Computed values

Formula; Symmetry; Case; Theory; Remark; Result
tetragonal SnPbO2; P4/nmm; nanosheet, layer count 1; HSE06@PBE; doubtful; ionization potential 5.01 eV
In2SbP; P-4m2; -; WC; -; calculated band gap 0.00 eV
MgHg3Zn4S8; R3m; -; DFT (PBEsol); -; calculated band gap 0.79 eV
β-GaSe; P6_3/mmc; nanosheet, layer count 1; PBE+D3; doubtful: it includes the strain energy of another functional's geometry; formation energy -0.54 eV per atom